Calculations on tetragonal ZrNiGe2 [P4/nmm] with DFT-PBEsol yield a density of states within about 0.2 eV of the Fermi level of 0.614 states/eV per atom.